wet-etch step in which HF in water breaks the Ge-Si bond of the SiGe cluster model Ge(SiH3)2(OH)-SiH3, with 3 extra water molecules treated explicitly, 1 mol L⁻¹ etchant, direct pathway involving no adduct by ωB97M-V/SMD//B3LYP-D4 (remark: this method missed its lab check; ωB97M-V's barriers for Ge and SiGe are far above those from measured etch rates) -> ΔG‡ at 25 °C (maximum rise in G from the reactants or any prior minimum) 157.8 kJ/mol, log10 of the per-bond transition state theory rate in s⁻¹ at 25 °C in 1 M etchant -14.8, log10 of the dilute-limit bimolecular TST rate constant per bond in M⁻¹ s⁻¹ at 25 °C -14.8